First-principles data

Pd6NiAu [P4/mmm], no spin
functional: WC
density of states within about 0.4 eV of the Fermi energy: 1.806 states/eV per atom

Sr3TiAl2O9 [P-3m1]
functional: vdW-DF3-opt1
density of states within about 0.4 eV of the Fermi energy: 0.564 states/eV per atom

trigonal Zr<sub>2</sub>PdAuGa<sub>2</sub> [P3m1], ordered, space group P3m1, 50% unlike pairs
functional: PBEsol
density of states within about 0.4 eV of the Fermi energy: 0.591 states/eV per atom

trigonal ordered Si<sub>1.5</sub>Sn<sub>0.5</sub>C [P3m1], biaxial ε<sub>∥</sub> = +0.75%, (0001) plane
functional: LDA
density of states within about 0.4 eV of the Fermi energy: 0.122 states/eV per atom

hexagonal ZrScZn<sub>4</sub> [P6<sub>3</sub>mc], same cell size and shape as ScAgZn<sub>4</sub>
functional: r2SCAN
density of states within about 0.4 eV of the Fermi energy: 0.866 states/eV per atom
Voigt–Reuss–Hill shear modulus: 65.66 GPa
VRH Young's modulus: 167.3 GPa
C<sub>11</sub>: 222.3 GPa
C<sub>12</sub>: 93.05 GPa
C<sub>13</sub>: 76.12 GPa

monoclinic W<sub>3</sub>Hf<sub>2</sub>Ta<sub>3</sub>C<sub>8</sub> [P2/m]
functional: HSE12s
density of states within about 0.4 eV of the Fermi energy: 0.248 states/eV per atom

monoclinic CoNiAlSi<sub>2</sub> [P2<sub>1</sub>/m]
functional: PBEsol
density of states within about 0.4 eV of the Fermi energy: 0.239 states/eV per atom
energy difference ΔE with respect to the P2/c ordered configuration: 2.527 meV atom⁻¹

orthorhombic Ta<sub>11</sub>Cr [Cmmm]
functional: r2SCAN
density of states within about 0.4 eV of the Fermi energy: 1.207 states/eV per atom

orthorhombic TiNiSi, +2% uniaxial deformation along [100], cell otherwise fixed
functional: PBEsol
density of states within about 0.4 eV of the Fermi energy: 0.545 states/eV per atom
strain energy: 4.384 meV atom⁻¹
uniaxial tensile stress (negative in compression): 5.756 GPa

orthorhombic La<sub>4</sub>Bi<sub>3</sub>Te [Fmmm]
functional: MS-PBEl
density of states within about 0.4 eV of the Fermi energy: 0.341 states/eV per atom

orthorhombic Nb<sub>2</sub>WMoSe<sub>8</sub> [Pmm2], under uniaxial strain of +0.75% in the [100] direction
functional: GFN1-xTB (tight binding)
remark: doubtful: it relaxed to a cell whose proportions differ from the given one's by over 8%
density of states within about 0.4 eV of the Fermi energy: 0.571 states/eV per atom
strain energy: 0.401 meV atom⁻¹
uniaxial tensile stress (negative in compression): 0.784 GPa

trigonal La<sub>6</sub>Co<sub>2</sub>Pd [P-31c]
functional: PBEsol
density of states within about 0.4 eV of the Fermi energy: 1.096 states/eV per atom
Voigt–Reuss–Hill shear modulus: 10.36 GPa
VRH Young's modulus: 27.07 GPa
highest zone-center phonon frequency of the computed cell: 151.0 cm^-1
energy difference ΔE with respect to the P-31m arrangement having 67% dissimilar-atom pairs: -3.357 meV atom⁻¹
polycrystalline Poisson's ratio ν (Hill average): 0.307

Re3TiS4Te4 [R3m]
functional: HSE06
density of states within about 0.4 eV of the Fermi energy: 0.299 states/eV per atom

BaSb7O9 [P4/mmm]
functional: r2SCAN
density of states within about 0.4 eV of the Fermi energy: 0.139 states/eV per atom

orthorhombic TaNb<sub>2</sub>Si<sub>6</sub> [I2<sub>1</sub>2<sub>1</sub>2<sub>1</sub>], ordered, space group I212121, 33% unlike pairs
functional: HSE06
density of states within about 0.4 eV of the Fermi energy: 0.255 states/eV per atom

CoAg6Al [P4/mmm]
functional: r2SCAN
remark: not the ground state; doubtful
density of states within about 0.4 eV of the Fermi energy: 0.304 states/eV per atom

rhombohedral Pd<sub>8</sub>Ga<sub>6</sub>SnGe [R3], biaxial ε<sub>∥</sub> = +0.5%, (0001) plane
functional: PBEsol
density of states within about 0.4 eV of the Fermi energy: 0.216 states/eV per atom
strain energy: 0.461 meV atom⁻¹
average of the two in-plane principal stresses (tension taken as positive): 1.076 GPa

trigonal In<sub>5</sub>Ga<sub>2</sub>SbN<sub>8</sub> [P3m1]
functional: PBEsol
density of states within about 0.4 eV of the Fermi energy: 0.128 states/eV per atom

orthorhombic ZrCrAs [Pnma]
functional: HISS
density of states within about 0.4 eV of the Fermi energy: 0.252 states/eV per atom
maximum atom-resolved spin moment: 3.701 μ_B

Cr3Mo3Si2 [R-3]
functional: OFR2
density of states within about 0.4 eV of the Fermi energy: 0.613 states/eV per atom

Sr3Ag2Zn2P4 [P-3m1]
functional: LAK
density of states within about 0.4 eV of the Fermi energy: 0.044 states/eV per atom

trigonal NbPt<sub>3</sub>S<sub>3</sub>Se<sub>5</sub> [P3m1], under uniaxial strain of +2.25% in the [0001] direction
functional: HSE06+D3(BJ)
density of states within about 0.4 eV of the Fermi energy: 0.231 states/eV per atom

orthorhombic Hf<sub>2</sub>Ti<sub>2</sub>In<sub>2</sub>AlGa [Pmm2]
functional: r²SCAN+SOC
density of states within about 0.4 eV of the Fermi energy: 0.678 states/eV per atom

orthorhombic Cu<sub>2</sub>CrSiSe<sub>4</sub> [Pmn2<sub>1</sub>], biaxial ε<sub>∥</sub> = +1.2%, (100) plane
functional: r2SCAN
density of states within about 0.4 eV of the Fermi energy: 0.308 states/eV per atom
spin polarization near the Fermi level: 96.04 %
maximum atom-resolved spin moment: 3.851 μ_B
strain energy: 1.826 meV atom⁻¹
average of the two in-plane principal stresses (tension taken as positive): 1.038 GPa